Within r2SCAN meta-GGA, Pd3IrPt2Ge3 in Pm (+1.5% biaxial strain in the (010) plane) is found to have a distance from Pd to its farthest first-shell neighbor of 3.145 Å and a strain perpendicular to the (010) plane of -2.325 %.
Within DFT (PBE), IrPd3Si4 in Pm (uniaxial strain ε = +1.5% along [001]) is found to have a distance from Pd to its farthest first-shell neighbor of 2.978 Å and an average transverse strain of -0.575 %.